| compound | system | theory | remark | result |
|---|---|---|---|---|
| surface-fluorinated monoclinic HfO₂(1̄11) (F areal density 18.3 nm⁻²) | one impact of a neutral 50 eV Ne atom, incident along the surface normal, aim point 0.1 Å from the topmost Hf, trajectory 0.54 Å from F (1.8 Å above the top) and 0.10 Å from a top Hf, T = 0 K | r²SCAN molecular dynamics | not checked against measurements; one trajectory, not a mean | number of the slab's bonds left broken between the atoms that remain, after relaxing 5; number of bonds formed in the slab between the remaining atoms after relaxation 6 |
| bare W(100) | one impact of a neutral 25 eV He atom, incident along the normal, on a line that passes 1.86 Å from W at the top and 1.99 Å from W at the top, slab at 0 K | RPBE molecular dynamics | not checked against measurements; the slab relaxed to another structure in this functional; one trajectory, not a mean | number of substrate bonds left broken 0.00 |